DFT results

Crystal & Symmetry & Case & Functional & Remark & Result & measured \\
\hline
orthorhombic InSbTe$_{4}$ & Cmmm, No. 65 & - & r2SCAN meta-GGA & - & near-Fermi-level density of states (DOS, window half-width ≈ 0.2 eV) 0.861 states/eV per atom & - \\
NiAs-type nickel(II) telluride & P6$_{3}$/mmc, No. 194 & - & LAK & - & near-Fermi-level density of states (DOS, window half-width ≈ 0.2 eV) 0.569 states/eV per atom; average electron speed at the Fermi level 5.055 10⁵ m/s & - \\
In2GaPAs2 & Cm & +0.5% uniaxial strain along [001] & GGA-PBE & doubtful: the gap is so narrow that the bands may be crossed or inverted & calculated electronic band gap 0.13 eV & - \\
Ba3WSe6 & Fm-3m & - & PET-MAD-S 1.6 (machine-learned potential) & - & volume per atom 32.8 Å^3/atom & - \\
CaF2-type cobalt disilicide & - & - & GGA-PBEsol & - & frequency of the lowest Γ-point optical mode (negative values denote imaginary frequencies) 340.9 cm^-1 & - \\
hexagonal AlScY$_{2}$O$_{6}$ & P-6m2, No. 187 & - & DFT-LDA & - & calculated electronic band gap 3.07 eV & - \\
tetragonal SnZn & I-4m2, No. 119 & - & GGA-PBEsol & - & near-Fermi-level density of states (DOS, window half-width ≈ 0.2 eV) 0.517 states/eV per atom; average electron speed at the Fermi level 12.29 10⁵ m/s & - \\
hexagonal Mo$_{2}$SSe$_{3}$ & P-6m2, No. 187 & (0001) biaxial strain, ε = +1.5% & HSE06@PBE & - & calculated electronic band gap 0.79 eV & - \\
monoclinic zinc metatitanate & C2/m, No. 12 & - & GGA-PBE & doubtful & conduction-band effective mass 2.71 m0 & - \\
2H-NbLiS$_{2}$ & P6$_{3}$/mmc, No. 194 & - & GGA-PBEsol & - & length of lattice vector a 3.330 Å; c-axis length 12.85 Å; density 4.412 g cm⁻³; nearest-neighbor distance averaged over all atoms 2.491 Å & a = 3.331, c = 12.9 Å \\
monoclinic Al$_{2}$Ga$_{2}$SbBi$_{3}$ & Pm, No. 6 & - & optB88-vdW & doubtful & near-Fermi-level density of states (DOS, window half-width ≈ 0.2 eV) 0.320 states/eV per atom & - \\
Zn6P3As & R-3m & - & PET-MAD-S 1.6 (machine-learned potential) & - & elastic stiffness coefficient c$_{44}$ 34.81 GPa; Poisson's ratio (Hill) 0.282; v$_{L}$ (polycrystal) 5.035 km s⁻¹; transverse sound velocity v$_{t}$ of the polycrystalline aggregate 2.773 km s⁻¹; θ$_{D}$ from elastic constants 348.1 K & - \\